DFT results

At the r2SCAN level, a Si dangling bond (backed by three Si, a centre of the Pb family) near the interface of Si(110) with a SiO2 interlayer beneath HfO2 (in the silicon layer, 0.9 Å away from interface 4 with SiO2, bottom (110) face) (remark: one site in one model; the same calculation in HSE06 failed its lab check) shows a 0/-1 CTL with respect to the VBM of Si of 0.76 eV.